Computed values

PET-OMat-S (machine-learned potential) gives the potassium sodium chloride KNaCl2 (P-3m1) (under biaxial strain of -0.75% in the (0001) plane) a mean atomic volume of 27.2 Å^3/atom.

DFT-r2SCAN gives SiGe (C2/c) (at 0.5 GPa) a directionally averaged hole effective mass (harmonic mean) of 0.161 m_e.

DFT-PBEsol predicts that the yttrium scandium indium nitride YSc2InN4 (I-4m2) ((001)-plane biaxial strain: +1.5%, cell clamped out of plane) has a strain energy of 7.319 meV atom⁻¹ and an average of the two in-plane principal stresses (tension taken as positive) of 6.081 GPa.

r²SCAN+rVV10 gives murashkoite (iron(III) phosphide) (under biaxial strain of -3% in the (010) plane) a net spin moment of 0.00 μ_B/atom.